First-principles data

Within GGA-PBEsol, Ru substituting for W at a ⟨100⟩ edge dislocation in W (No. 229) (Burgers vector b = ⟨100⟩, ξ = ⟨011⟩, glide on (011), linear defect density of 1 per 8.9 Å) is found to have a distance from Ru to its nearest atom (in the bulk) of 2.74 Å and a Löwdin charge of Ru (in the bulk) of 0.20 e.